First-principles data

- monoclinic (P21/c) ZrO2 with Ca on 6.25% of the cation sites and Nb on 12.5% of the cation sites, stress-free, one quasi-random Zr26Nb4Ca2O64 cell: r2SCAN+rVV10 (remark: not checked against measurements) one third of the trace of the optical dielectric tensor 4.99
- tetragonal P42/nmc phase of HfO2 with Mg on 3.12% of the cation sublattice, 1.56% of O sites vacant for charge compensation and a further 1.56% vacant without compensation, stress-free, Hf31MgO62 SQS supercell, one configuration: HSE06 (remark: not checked against measurements; the tetragonal cell is distorted, and is tetragonal only on average; the cell is held, and may deform if free) one third of the trace of the optical dielectric tensor 4.53
- Sr- and Ta-codoped o-Hf0.5Zr0.5O2 (Pca2₁), Sr at 6.25% and Ta at 12.5% of the cation sublattice, stress-free, Hf13Zr13Ta4Sr2O64 SQS supercell, one configuration: LDA (remark: not checked against measurements) one third of the trace of the optical dielectric tensor 5.37
- Hf0.25Zr0.75O2 (polar orthorhombic Pca2₁) doped with Mg on 3.12% of the cation sublattice and charge-balanced by vacancies on 1.56% of O sites, stress-free, Zr24Hf7MgO63 SQS supercell, one configuration: r2SCAN (remark: not checked against measurements) one third of the trace of the optical dielectric tensor 4.88
- Si- and Sn-codoped o-ZrO2 (Pca2₁), Si at 3.12% and Sn at 3.12% of the cation sublattice, stress-free, Zr30SiSnO64 SQS supercell, one configuration: PBEsol (remark: not checked against measurements) one third of the trace of the optical dielectric tensor 5.44
- polar o-phase ZrO2 (Pca21, No. 29) with Se at an anion-site fraction of 3.12%, σ = 0, Zr32O62Se2 supercell: LDA (remark: not checked against measurements) one third of the trace of the optical dielectric tensor 5.90
- tetragonal (P42/nmc) HfO2 with Sr on 6.25% of the cation sites and Mo on 6.25% of the cation sites, stress-free, one quasi-random Hf28Sr2Mo2O64 cell: r2SCAN (remark: not checked against measurements; the tetragonal cell is distorted, and is tetragonal only on average) one third of the trace of the optical dielectric tensor 4.79
- silicon and titanium co-doped tetragonal-phase ZrO2 (P42/nmc), at 3.12% and 3.12% of cation sites, respectively, stress-free, Zr30SiTiO64 SQS supercell, one configuration: HSE06 (remark: not checked against measurements) one third of the trace of the optical dielectric tensor 4.70
- tetragonal (P42/nmc) HfO2 with Y on 6.25% of the cation sites and H on 3.12% of the anion sites, stress-free, one quasi-random Hf30Y2O62H2 cell: PBEsol (remark: not checked against measurements) one third of the trace of the optical dielectric tensor 5.17
- P42/nmc-phase HfO2 whose cation sites are 6.25% Ba and whose O sites are 3.12% vacant, the vacancies compensating the dopant, lattice-matched to the polar phase's (001) plane under -2% biaxial strain, own minimum-energy orientation, cation disorder from a single Hf30Ba2O62 SQS: r2SCAN+rVV10 (remark: not checked against measurements; the tetragonal cell is distorted, and is tetragonal only on average) one third of the trace of the optical dielectric tensor 4.68
- monoclinic (P21/c) HfO2 with La on 12.5% of the cation sites and compensating vacancies on 3.12% of the O sites, with the dopants filling adjacent cation planes in turn, normal to the polar phase's a axis, σ = 0, Hf28La4O62 supercell: PBEsol (remark: not checked against measurements) one third of the trace of the optical dielectric tensor 4.91
- tetragonal (P42/nmc) Hf0.75Zr0.25O2 with Gd on 12.5% of the cation sites and compensating vacancies on 3.12% of the O sites, stress-free, one quasi-random Hf21Zr7Gd4O62 cell: LDA (remark: not checked against measurements; the cell is held, and may deform if free; nearer to cubic than to tetragonal) one third of the trace of the optical dielectric tensor 5.19